Q: What does rev-vdW-DF2 give for the reaction MoOI* → MoO* + I* on Si-terminated Mo5Si3(110)?
A: The r(Mo···I) of the scissile bond in the transition structure is 5.21 angstrom, the ν_imag of the transition state (magnitude, slab frozen) is 45 1/cm, the net charge on the adsorbate at the saddle point (Bader partitioning) is -0.17 e and the zero-point vibrational energy correction to the forward reaction barrier is 0.00 eV.

Task: estimate the rev-vdW-DF2 result for the reaction MoO2I2* → MoO2I* + I* on Mo(321) precovered with 5.4 Si per nm² (1.11 nm² cell).
Answer: r(Mo···I) of the scissile bond in the transition structure 3.26 angstrom, ν_imag of the transition state (magnitude, slab frozen) 53 1/cm, net charge on the adsorbate at the saddle point (Bader partitioning) -2.57 e and zero-point vibrational energy correction to the forward reaction barrier -0.01 eV